Computed values

1. hexagonal HfSeTe (P6_3mc): BEEF-vdW V/N 30.8 Å^3/atom
2. Ba2NbSnO6 (Fm-3m): PBEsol V/N 14.7 Å^3/atom
3. Mg2YSi2 (P4/mmm): HSEsol V/N 19.7 Å^3/atom
4. tetragonal Mo3Ti (P4/nmm): PBEsol (remark: doubtful) electronic DOS in a window of about ±0.2 eV centered on the Fermi energy 0.658 states/eV per atom
5. orthorhombic SnInSb2 (Cmmm): HISS calculated energy band gap 0.00 eV
6. tetragonal Ga2InScN4 (I-4): PET-MAD-S 1.6 (machine-learned potential) heat of formation -0.79 eV per atom
7. orthorhombic W3VCN3 (Amm2): PBEsol incompressibility 390 GPa
8. trigonal Mg3Cd3S4Se2 (P3m1): PBEsol calculated direct band gap 1.640 eV
9. tetragonal Al2RuTi (P4/mmm): r2SCAN V/N 14.8 Å^3/atom
10. tetragonal TaW3GeSi7 (P4mm): r2SCAN V/N 13.9 Å^3/atom
11. orthorhombic TiGe (Cmcm): r2SCAN V/N 16.0 Å^3/atom
12. tetragonal Ag4Nb (I4/m), under biaxial strain of -3% in the (001) plane: r2SCAN out-of-plane strain ε⊥ for the (001) orientation 4.119 %
13. tetragonal SnAlMn (I4mm): BEEF-vdW (remark: doubtful) directionally averaged hole effective mass (harmonic mean) 1.809 mₑ
14. triclinic ordered Ag2Te0.75Se0.25 (P1): PET-OMAD-S+D3(BJ) (machine-learned potential) isotropic aggregate VS 1.065 km s⁻¹, ΘD (elastic) 132.2 K
15. tetragonal Al4CuIr (P4/mcc): PBEsol lattice parameter a 5.864 Å, c 5.360 Å, theoretical density 6.554 g/cm3, mean nearest-neighbour distance 2.549 Å
16. cubic RhLaLiSb (F-43m): optB88-vdW incompressibility 87 GPa